With GGA-PBE, we obtain for Pr<sub>3</sub>Cr<sub>4</sub>Si<sub>6</sub>C<sub>2</sub> (Cmmm) an average volume per atom of 16 Å3/atom. With HSE, we obtain for Na<sub>3</sub>Co<sub>2</sub>O<sub>5</sub> (C2/m) an E<sub>g</sub> (HSE06) of 2.44 eV. With r²SCAN, we obtain for KLaIrH<sub>5</sub> (P4/nmm) a ρ of 5.31 g/cc, a formation energy ΔE<sub>cp</sub> relative to the most competing phases of -14 meV per atom and a cohesive energy E<sub>c</sub> of 3.55 eV atom⁻¹. Calculations on Sr<sub>2</sub>Zn<sub>9</sub>Ga<sub>8</sub> (R-3m) with r²SCAN yield a net spin moment of 0.0 Bohr magnetons per atom.